First-principles data

P substituting for S (site 2 of 2) in Y8C3NS4 in R-3m (1 in 8) was studied in r2SCAN+rVV10+SOC (remark: doubtful: it includes the strain energy of another functional's geometry), where its energy of substitution equals 1.87 eV. Within r²SCAN, MgNb2Ir2 (100) in P4/mbm, tetragonal (15.3 Å thick film) is found to have a calculated band-gap energy of 0.00 eV. A sheet of VTe2H in R3m (1 layer) was studied in LDA, where its mh* (harmonic average over directions) equals 0.309 m_e. Within r²SCAN, I substituting for Te in InTe in Fm-3m (1 in 16) is found to have a mean density of states in a window of roughly ±0.4 eV centred on EF of 0.450 states/eV per atom. Within LDA, Ge2STe (110) in P21/m, monoclinic (9.9 Å thick film) (remark: doubtful: it includes the strain energy of another functional's geometry) is found to have a surface energy of 0.51 J/m2. Within MACE-MPA-0 (machine-learned potential), Ta4W4Mo3 in C2/m is found to have a mean atomic volume of 16.7 Å³ per atom. Within r²SCAN, Sc2Pt10SbAs in I4/mmm is found to have a density of 15.81 g cm⁻³, a nearest-neighbor distance averaged over all atoms of 2.653 Å, a cell length a of 5.693 Å, a c-axis length of 14.51 Å, a mean Sb–neighbor distance (8 nearest neighbors) of 2.639 Å and a mean As–neighbor distance (8 nearest neighbors) of 2.584 Å. Within r²SCAN, hydrogen at the oxygen position (4-fold site) in indium vanadate-V (1 of 32 replaced) (remark: doubtful) is found to have a calculated largest eigenvalue gap in the neighborhood of the Fermi level of 2.003 eV.